Computed values

Task: estimate the HSE06 hybrid DFT result for K3MnCl5 (space group No. 140) (FM ordering) (remark: doubtful: it includes the strain energy of another functional's geometry).
Answer: formation energy from the elements -1.9 eV per atom

Task: estimate the DFT (PBEsol) result for IrTaO4 (space group No. 13).
Answer: lowest Γ-point phonon frequency excluding acoustic modes (imaginary reported as negative) 97.21 cm⁻¹